DFT results

Within HSE06@PBE, HfSi2O6 (C222) is found to have a calculated band gap of 6.62 eV. In2GeSiO7 (No. 8) was studied in PBE0@PBE, where its calculated band gap equals 5.01 eV.